Computed values

| formula | case | functional | remark | activation energy of the reaction from the adsorbed state, from the local Arrhenius slope at 250 °C [eV] | lg(k/s⁻¹) for the reaction starting from the adsorbed state, 250 °C | log10 of the backward rate constant (s⁻¹) at 250 °C | E_A (Arrhenius) for volatile product desorption at 250 °C [eV] | log10[k_des(product) (s⁻¹)] at 250 °C | log10 of the reaction probability at 250 °C |
|---|---|---|---|---|---|---|---|---|---|
| methylated amorphous SiO2 (a model of SiOCH), with 2.8 Si-CH3 and 1.4 OH per nm² | reaction C6H15Si* + H2 → C6H16Si + H* at a full inhibitor layer of butyl(dimethylamino)dimethylsilane (bound by SiMe2(nBu)(NMe2) + H* → SiC6H15* + C2H7N; 0.7 per nm²), 1.45 nm² cell, gas at 10 Pa | transition-state theory on optB88-vdW//r2SCAN+rVV10 | r2SCAN+rVV10 missed its lab check on layers' densities and losses; one patch of a glass that a learned potential made; the slab may have a lower form | 2.56 | -16.5 | -1.1 | 0.70 | 10.8 | -27.4 |